Computed values

Within transition-state theory on RPBE//r²SCAN+rVV10, the ligand transfer F* + SiCl4 → Cl* + SiFCl3, which hands Cl to a top Hf atom (originally bonded to 6 F) on a-HfOF2 (A = 1.39 nm² per surface cell) (remark: r2SCAN+rVV10 missed its lab check on barriers; a higher saddle may lie on the way; one site of one small amorphous model) is found to have a log10 of the rate of crossing the barrier in s⁻¹ (from the gas at 1 Torr, per free site, 150 °C) of -17.3, a log10 of the rate of crossing the barrier in s⁻¹ (from the gas at 1 Torr, per free site, 250 °C) of -13.8 and a log10 of the rate of crossing the barrier in s⁻¹ (from the gas at 1 Torr, per free site, 350 °C) of -11.5.
The etch step (*Si)(*SiH)2SiH + HCl(g) → (*Si)(*SiH)SiHCl + *SiH2 (HCl breaking the Si-Si chain bond) on Si(110):H (1 H per top Si) (1.25 nm² slab model) was studied in transition-state theory on r²SCAN+rVV10 (remark: this method missed its lab check on barriers), where its log10 of the rate of crossing the barrier in s⁻¹ (from the gas at 1 Torr, per free site, 25 °C) equals -24.6, its log10 of the rate of crossing the barrier in s⁻¹ (from the gas at 1 Torr, per free site, 250 °C) equals -12.6, its log10 of the rate of crossing the barrier in s⁻¹ (from the gas at 1 Torr, per free site, 600 °C) equals -6.1 and its log10 of the rate constant of crossing the barrier in s⁻¹ (from the adsorbed state, 25 °C) equals -17.9.
The etch step (*O)3SnF + HCl(g) → (*O)2SnClF···*OH (HCl adding across the Sn-O back bond; Sn in place of the reacting Si atom) on α-cristobalite SiO2(101) at a single-silanol coverage of 4.9 groups/nm² (1.63 nm² slab model) was studied in transition-state theory on r²SCAN+rVV10 (remark: this method missed its lab check on barriers), where its log10 of the rate of crossing the barrier in s⁻¹ (from the gas at 1 Torr, per free site, 600 °C) equals 4.1, its log10 of the rate constant of crossing the barrier in s⁻¹ (from the adsorbed state, 25 °C) equals 9.2, its log10 of the rate constant of crossing the barrier in s⁻¹ (from the adsorbed state, 250 °C) equals 10.4 and its log10 of the rate constant of crossing the barrier in s⁻¹ (from the adsorbed state, 600 °C) equals 11.1.
Within transition-state theory on r²SCAN+rVV10, the etch step *NH + HBr(g) → Br (on 1 Ti) + *NH-H (HBr splitting its H-Br bond; once the site has reacted with 1 HBr) on bare TiN(100) (1.16 nm² cell) (remark: not checked against measurements) is found to have a log10 of the rate of crossing the barrier in s⁻¹ (from the gas at 1 Torr, per free site, 250 °C) of 4.3, a log10 of the rate of crossing the barrier in s⁻¹ (from the gas at 1 Torr, per free site, 600 °C) of 3.8, a log10 of the rate constant of crossing the barrier in s⁻¹ (from the adsorbed state, 25 °C) of 3.5, a log10 of the rate constant of crossing the barrier in s⁻¹ (from the adsorbed state, 250 °C) of 7.6 and a log10 of the rate constant of crossing the barrier in s⁻¹ (from the adsorbed state, 600 °C) of 9.7.
Within transition-state theory on RPBE//r²SCAN+rVV10, the reaction SiH3(g) + Cl* → SiH3Cl(g) (abstraction by a radical) at a surface Ge atom next to Ge on Cl-terminated Si(001)-(2×1) (lateral cell area of 2.36 nm²) (remark: r2SCAN+rVV10 missed its lab check on barriers; a barrierless path may exist) is found to have a log10 of the rate of crossing the barrier in s⁻¹ (from the gas at 1 Torr, per free site, 400 °C) of 2.8, a log10 of the rate of crossing the barrier in s⁻¹ (from the gas at 1 Torr, per free site, 600 °C) of 3.1, a log10 of the rate of crossing the barrier in s⁻¹ (from the gas at 1 Torr, per free site, 800 °C) of 3.4 and a log10 of the rate of crossing the barrier in s⁻¹ (from the gas at 1 Torr, per free site, 1000 °C) of 3.6.
Within transition-state theory on r²SCAN+rVV10, the reaction CH3(g) + H* → CH4(g) (abstraction by a radical) at a surface C atom on 4H-SiC(000-1) covered with H (lateral cell area of 0.98 nm²) (remark: this method missed its lab check on barriers) is found to have a log10 of the rate of crossing the barrier in s⁻¹ (from the gas at 1 Torr, per free site, 1100 °C) of 3.5, a log10 of the rate of crossing the barrier in s⁻¹ (from the gas at 1 Torr, per free site, 1350 °C) of 3.8 and a log10 of the rate of crossing the barrier in s⁻¹ (from the gas at 1 Torr, per free site, 1600 °C) of 3.9.
The etch step (*N)2(*NH)SiF + CH2F2(g) → (*N)2SiF2 + *NH(CH2F) (CH2F2 breaking the Si-N back bond (to *NH)) on β-Si3N4(0001) passivated by 6.0 NH2 and 6.0 NH per nm² (A = 1.50 nm² per surface cell) was studied in transition-state theory on ωB97M-V//r²SCAN+rVV10 (remark: r2SCAN+rVV10 missed its lab check on barriers), where its log10 of the rate of crossing the barrier in s⁻¹ (from the gas at 1 Torr, per free site, 25 °C) equals -64.5, its log10 of the rate of crossing the barrier in s⁻¹ (from the gas at 1 Torr, per free site, 250 °C) equals -36.7, its log10 of the rate of crossing the barrier in s⁻¹ (from the gas at 1 Torr, per free site, 600 °C) equals -21.6, its log10 of the rate constant of crossing the barrier in s⁻¹ (from the adsorbed state, 25 °C) equals -58.4, its log10 of the rate constant of crossing the barrier in s⁻¹ (from the adsorbed state, 250 °C) equals -29.0 and its log10 of the rate constant of crossing the barrier in s⁻¹ (from the adsorbed state, 600 °C) equals -13.3.
Within transition-state theory on HSE06-D3(BJ)//r²SCAN+rVV10 with a ωB97M-V cluster correction, the etch step (*Ge)3GeH + CF2(g) → (*Ge)2GeH-CF2-*Ge (CF2 inserting into the Ge-Ge back bond) on Ge(111), with one H on each top Ge atom (1.25 nm² cell) (remark: r2SCAN+rVV10 missed its lab check on barriers) is found to have a log10 of the rate of crossing the barrier in s⁻¹ (from the gas at 1 Torr, per free site, 25 °C) of -19.2, a log10 of the rate of crossing the barrier in s⁻¹ (from the gas at 1 Torr, per free site, 250 °C) of -10.4, a log10 of the rate of crossing the barrier in s⁻¹ (from the gas at 1 Torr, per free site, 600 °C) of -5.6 and a log10 of the rate constant of crossing the barrier in s⁻¹ (from the adsorbed state, 25 °C) of -10.7.
Within transition-state theory on RPBE//r²SCAN+rVV10, the etch step CHF3(g) → CHF (on 1 O) + 2 F (each on 1 Ir) (CHF3 breaking its C-F bond) on clean IrO2(110) surface (A = 1.20 nm² per surface cell) (remark: not checked against measurements; a lower path may exist; a structure isn't fully relaxed) is found to have a log10 of the rate of crossing the barrier in s⁻¹ (from the gas at 1 Torr, per free site, 25 °C) of -20.0, a log10 of the rate of crossing the barrier in s⁻¹ (from the gas at 1 Torr, per free site, 250 °C) of -10.6 and a log10 of the rate of crossing the barrier in s⁻¹ (from the gas at 1 Torr, per free site, 600 °C) of -5.5.